Simulation summary

Q: What does HSE06 give for HfGe3O8 (space group Pm, no. 6)?
A: The theoretical E_gap is 4.87 eV.

Q: What does HSE06 give for TaTi3Si2Ge2 (space group Pmmm, no. 47)?
A: The theoretical E_gap is 0.00 eV.

Q: What does PBE0 give for HfO2 (space group P42/nmc)?
A: The theoretical E_gap is 7.08 eV.
When HfO2 (phase not stated) is measured, the band gap is 5.78 eV.

Q: What does HSE06 give for AuBiOTe (space group Cmme, no. 67)?
A: The theoretical E_gap is 0.48 eV.

Task: estimate the vdW-DF3-opt2 result for La2InGa3Al4 (space group Amm2) (+1.6% uniaxial strain along [001]).
Answer: theoretical E_gap 0.00 eV

Q: What does B1WC give for In3Ga5Se5S3 (space group P3m1, no. 156)?
A: The theoretical E_gap is 1.60 eV.

Task: estimate the r²SCAN+D3(BJ) result for Br2ICl (space group C2/m, no. 12).
Answer: theoretical E_gap 1.30 eV

Q: What does HISS give for Al7P2As5 (space group R3m) (on the lattice of Ga7P2As5)?
A: The theoretical E_gap is 2.31 eV.

Q: What does HSE06 give for Al7P4Sb3 (space group R3m, no. 160)?
A: The theoretical E_gap is 0.85 eV.

Q: What does HSE06@PBE give for RbNaS (space group P4/nmm, no. 129) (-1% [001] uniaxial strain)?
A: The theoretical E_gap is 3.48 eV.

Q: What does HSE06 give for Mg6CdZnTe8 (space group P4/mmm)?
A: The theoretical E_gap is 0.00 eV.

Task: estimate the HSE06 result for PbZrO3 (space group Imma, no. 74).
Answer: theoretical E_gap 3.16 eV

Q: What does MS0 give for Sn7C (space group P-43m, no. 215)?
A: The theoretical E_gap is 0.00 eV.

Q: What does HSE06+D3(BJ) give for Bi2S3 (space group C2/c, no. 15)?
A: The theoretical E_gap is 1.58 eV.
Measurements on Bi2S3 (Pnma) find a band gap of 1.3 eV (direct).

Task: estimate the HISS result for chalcopyrite ZnSiAs2 (space group I-42d).
Answer: theoretical E_gap 2.03 eV
As measured, it has a band gap of 1.74 eV.

Task: estimate the r2SCAN result for MgCdZnTe2Se (space group C2).
Answer: theoretical E_gap 1.74 eV

Task: estimate the HISS result for PCl2Br (space group P1, no. 1) (lattice fixed to that of AsCl2Br).
Answer: theoretical E_gap 3.75 eV

Task: estimate the HSE06+D3(BJ) result for In2SeS (space group Cm) (+1% uniaxial strain along [010]).
Answer: theoretical E_gap 1.82 eV

Task: estimate the r²SCANh result for ordered Ba0.5Ca0.5S (space group R-3m, no. 166).
Answer: theoretical E_gap 3.09 eV

Q: What does N12-SX give for HfMoS3Te (space group P3m1, no. 156)?
A: The theoretical E_gap is 0.00 eV.

Q: What does HSE06 give for Sc4InYN6 (space group C2/m, no. 12)?
A: The theoretical E_gap is 1.84 eV.

Q: What does r2SCAN give for AuCd2InSe4 (space group Cm, no. 8)?
A: The theoretical E_gap is 0.00 eV.

Task: estimate the HLE17 result for ScGaAl2N4 (space group Cmmm, no. 65).
Answer: theoretical E_gap 2.51 eV

Q: What does SCAN+rVV10 give for Ba2RuRhGe2 (space group P-4m2, no. 115)?
A: The theoretical E_gap is 0.00 eV.

Q: What does r2SCAN give for Ga6PAs4Sb (space group P3m1, no. 156) (remark: doubtful: the gap is so narrow that the bands may be crossed or inverted)?
A: The theoretical E_gap is 0.02 eV.

Q: What does HLE17 give for CsKCdS2 (space group P3m1)?
A: The theoretical E_gap is 1.39 eV.

Q: What does HSE06 give for MgO (space group P3m1, no. 156) (lattice fixed to that of ZnO)?
A: The theoretical E_gap is 5.24 eV.
Measurements on unstrained MgO (Fm-3m) find a band gap of 7.7 eV (approximate).

Task: estimate the HSE06 result for Hg3Mg2Zn2Se7 (space group P1, no. 1).
Answer: theoretical E_gap 1.47 eV

Task: estimate the HISS result for Pd3AgCu2 (space group P-3m1, no. 164) (+3.6% shear deformation between [11-20] and [0001]).
Answer: theoretical E_gap 0.00 eV

Q: What does HSE03+SOC give for Lu2InGe (space group Amm2, no. 38)?
A: The theoretical E_gap is 0.00 eV.

Task: estimate the LDA result for La2YFe3Si6 (space group C2/m, no. 12) (+2.25% shear deformation between [100] and [010]).
Answer: theoretical E_gap 0.00 eV

Task: estimate the DSH result for ordered ZnS0.6Te0.4 (space group C2, no. 5) (-3% [010] uniaxial strain).
Answer: theoretical E_gap 2.94 eV